Computed values

Crystal & Space group & System & Method & Remark & Result \\
\hline
Mg2CdTe3 & Cc & (010) surface, 6.8 Å film & HSE06 hybrid DFT & - & average distance from each atom to its closest neighbor 2.750 angstrom; geometric slab thickness excluding atomic radii 4.876 angstrom; smallest interatomic separation 2.727 angstrom \\
δ-NbNi₃ & - & - & DFT-LDA & - & theoretical bandgap energy 0.00 eV \\
Zr₃TaSe₇Te & Cm & two-dimensional crystal, N = 2 layers & DFT-LDA & doubtful & WF 5.24 eV \\
HfTi5Ga6 & Immm & neutral Hf-on-Ga antisite (next to 4 Ga, 2 Hf and 6 Ti), 36-atom cell, from the pure elements & BEEF-vdW & doubtful: it includes the strain energy of another functional's geometry & ΔE_f 1.66 eV \\
MgBe₇C₄ & P4̄3m & - & PET-MAD-S 1.6 (machine-learned potential) & - & G_Hill 136.4 GPa; isotropic Young's modulus in the Voigt–Reuss–Hill (VRH) scheme 322.6 GPa; highest phonon frequency at q = 0 for the cell used in the calculation 880.9 cm-1; mixing enthalpy with respect to Fm3̄m Mg₂C and Fm3̄m Be₂C 161.3 meV atom⁻¹; VRH Poisson's ratio 0.182; longitudinal wave speed c_L in a polycrystal 11.89 km/s \\
ordered AgCl₀.₅Br₀.₅ & Fmm2 & (010) surface, film thickness 11.8 Å & r2SCAN meta-GGA & - & IP 6.40 eV \\
Mn₂Fe₃Al₄ & P3̄m1 & (101̄0) surface, film thickness 3.5 Å & HISS & - & magnetic moment 1.88 μB/atom \\
PbN₂S₂ & P2₁2₁2₁ & substitutional Cl on the S site (Cl_S) (1-fold site), 1 of 16 replaced & DFT-LDA & doubtful: the cell isn't fully relaxed & substitutional energy 0.69 eV \\
Al₃B₄N₆As & R3m & substitutional P on the N site (P_N) (site 1 of 6), doped with 16.7% phosphorus & vdW-DF-cx & - & average DOS within approximately ±0.4 eV of the Fermi level 0.045 states/eV per atom \\
cubic perovskite cesium strontium fluoride & - & substitutional Ba on the Sr site (Ba_Sr), 1 of 8 replaced & r2SCAN meta-GGA & - & theoretical largest E_g near the Fermi energy 6.717 eV; theoretical HOMO-LUMO gap 6.717 eV \\
PdSi3P2 & P1 & As substituting for Si (site 6 of 6), 1 in 18 & HSE06 hybrid DFT & - & theoretical largest E_g near the Fermi energy 0.257 eV; theoretical HOMO-LUMO gap 0.000 eV \\
Pb8S2Te5Se & P2/m & - & DFT (PBEsol) & - & mixing enthalpy with respect to R3̄m Pb₄SSe₃ and R3̄m Pb₄STe₃ 3.906 meV atom⁻¹ \\
Y₂HfO₅ & C2/c & neutral Y-site vacancy (V_Y), supercell of 32 atoms & HSE06 hybrid DFT & - & theoretical largest E_g near the Fermi energy 3.307 eV; theoretical HOMO-LUMO gap 1.906 eV; total spin magnetic moment of the cell 3 μ_B; maximum site-projected spin moment 0.836 μ_B \\
FrMnBr₃ & P6₃/mmc & (101̄0) surface, film thickness 19.8 Å & HSE06 hybrid DFT & not the ground state & maximum site-projected spin moment 4.660 μ_B \\
CoNiPt₂ & P1̄ & - & SevenNet-l3i5 (machine-learned potential) & - & enthalpy of formation -0.07 eV per atom \\
Ta₂Rh₂In & I4/mmm & - & TM & doubtful: it includes the strain energy of another functional's geometry & enthalpy of formation -0.44 eV per atom \\
AgSnMnTe₃ & P2₁/m & (001) surface, film thickness 9.3 Å & r2SCAN meta-GGA & - & WF 4.92 eV \\
LaPtAs & P-6m2 & (11-20) surface, 10.8 Å film & r2SCAN meta-GGA & - & theoretical bandgap energy 0.00 eV \\
ordered Cs₀.₅K₁.₅MgPb & Pm & substitutional Li on the Mg site (Li_Mg), 1 of 8 replaced & DFT (PBEsol) & - & substitutional energy 0.23 eV \\
Sr₂Rh₄BiSb₃ & C222 & neutral Sr-site vacancy (V_Sr), 30-atom simulation cell, with respect to the elemental phases & DFT (PBEsol) & - & ΔE_f 3.59 eV \\
BeZnTe₂ & P3m1 & - & MACE-MPA-0 (machine-learned potential) & - & incompressibility 54 GPa \\
W₃ReS₄Se₄ & Pmm2 & neutral S-site vacancy (V_S) (next to 1 Re and 2 W), supercell of 24 atoms & HSE06 hybrid DFT & - & total spin magnetic moment of the cell 0.000 μ_B; maximum site-projected spin moment 0.000 μ_B \\
Fe7Co & Fm-3m & - & HISS & - & theoretical bandgap energy 0.00 eV \\
Cr4GeSe8 & F-43m & neutral Ge-on-Se antisite (3-fold site), 26-atom cell & r2SCAN meta-GGA & doubtful: the cell isn't fully relaxed & average DOS within approximately ±0.4 eV of the Fermi level 0.284 states/eV per atom; DOS spin polarization near E_F 7.63 %; total spin magnetic moment of the cell 22.28 μ_B; maximum site-projected spin moment 3.027 μ_B \\
Sn₂ZrF₈ & C2/m & two-dimensional crystal, 1L nanosheet & rVV10 & doubtful & harmonic average of the effective mass of holes over crystal directions 1.718 m_e \\
InAl4P5 & I-4 & O substituting for P (next to 4 Al), 1 in 15 & HSE06 hybrid DFT & - & theoretical largest E_g near the Fermi energy 1.605 eV; total spin magnetic moment of the cell 1 μ_B; maximum site-projected spin moment 0.030 μ_B \\
NbMo₅ & C2/m & neutral Mo-on-Nb antisite defect (Mo_Nb), supercell of 36 atoms & SG4 & - & average DOS within approximately ±0.4 eV of the Fermi level 0.580 states/eV per atom \\
Ba5In2Sn & Fmmm & - & N12 & - & average DOS within approximately ±0.4 eV of the Fermi level 1.158 states/eV per atom \\
YZrHCl & R3m & (112̄0) surface, film thickness 7.0 Å & optB88-vdW & - & IP 3.09 eV \\
BaSrZnAl & R3m & neutral O interstitial defect (Oᵢ), 28-atom simulation cell, with respect to the elemental phases & SevenNet-0 (machine-learned potential) & - & ΔE_f -4.77 eV \\
TiAgCuAl₉ & P4mm & substitutional Cd on the Al site (Cd_Al) (next to 8 Al, 2 Cu and 2 Ti), 1 of 36 replaced & HSE06 hybrid DFT & - & average DOS within approximately ±0.4 eV of the Fermi level 0.309 states/eV per atom \\
CaLaPd₂As₂ & P3̄m1 & neutral As-site vacancy (V_As), supercell of 24 atoms & optB88-vdW & doubtful & average DOS within approximately ±0.4 eV of the Fermi level 0.350 states/eV per atom \\